Calculated properties

carbon interstitial at the Σ75 asymmetric grain boundary (3 -4 0)/(2 -11 10) in face-centered cubic iridium, misorientation angle 52.2°, site no. 51 of 160 in order of increasing energy from a machine-learning potential, 0.9 solutes per nm² by GGA-PBEsol (remark: not checked against measurements) -> ΔE<sub>seg</sub> (reference: solute at its most stable site in bulk Ir, negative = favourable) -0.95 eV